- cubic Ca₂MoO₄ (Fd3̄m): DFT (r2SCAN) formation energy -2.59 eV/atom
- orthorhombic FeSbO₃ (Pnma): r²SCAN+U formation energy -1.42 eV/atom
- monoclinic CrRuTe₃ (C2/m): r²SCAN+rVV10 (remark: the magnetic order is undecided) largest atomic moment 3.21 μB, magnetisation 0.32 T, size of the spin polarisation at Fermi level 72 %, lead of parallel spins over the best other order 2 meV per magnetic atom
- orthorhombic Cu₂P₂O₇ (cupric pyrophosphate) (Cmcm): r²SCAN+rVV10 magnetic moment 0.00 μB/atom
- orthorhombic HfPtCu(111) surface (Pnma): DFT (r2SCAN) surface energy 2.14 J/m2
- hexagonal Al₂MoO₅ (P6₃/mmc): DFT (r2SCAN) density 4.13 g/cm³, energy above competing phases 181 meV/atom, cohesive energy 6.06 eV/atom
- hexagonal Hf₂GeO₂ (P6₃/mmc): DFT (r2SCAN) calculated band gap 0.00 eV
- triclinic Lu₃O₄ (P1̄): DFT (r2SCAN) magnetic moment 0.00 μB/atom
- rhombohedral AlC (R3̄m): r²SCAN+rVV10 formation energy 0.32 eV/atom
- orthorhombic In₃SbS₄ (Pmn2₁): r²SCAN+rVV10 density 4.83 g/cm³, energy above competing phases 24 meV/atom, cohesive energy 3.52 eV/atom
- monoclinic Cu₉CoO₅ (P2/c): r²SCAN+rVV10 density 6.23 g/cm³, energy above competing phases 167 meV/atom, cohesive energy 4.22 eV/atom
- ZrSi3 (I4/mmm): DFT (r2SCAN) volume 15.7 Å³/atom